According to r2SCAN, a neutral sulfur antisite on the tellurium site (STe) (site 2 of 2) in Cd₈S₃Se₃Te₂ (Pm) (32-atom supercell) has a calculated widest gap near the Fermi level of 0.982 eV and a calculated gap between filled and empty levels of 0.982 eV. At the PET-MAD-S 1.6 (machine-learned potential) level, Ag₂PdBa (R3̄m) shows a bulk modulus of 50 GPa. According to LDA, RhMnCl₆ (C2) has a largest spin moment on one atom of 3.549 μB. At the HSE06 level, PdSrGe₃ (I4mm) shows a density of states within about 0.4 eV of the Fermi level of 0.287 states/eV per atom. According to r²SCAN-L, the PdLiH(110) surface (P4/mmm) (21.4-Å-thick slab) (remark: doubtful: it includes the strain energy of another functional's geometry) has a surface energy of 0.89 J/m2. According to optB88-vdW, the zirconium(IV) telluride(110) surface (C2/m) (10.7-Å-thick slab) (remark: doubtful) has a density of states within about 0.2 eV of the Fermi level of 0.378 states/eV per atom. According to PBEsol, the AlIn₄P₂Sb₃(100) surface (C2) (9.7-Å-thick slab) has an electron affinity of 3.58 eV. At the PBEsol level, samarium oxide bromide (P4/nmm) shows a density of states within about 0.2 eV of the Fermi level of 2.549 states/eV per atom, a spin polarisation near the Fermi level of 100 % and a largest spin moment on one atom of 4.975 μB.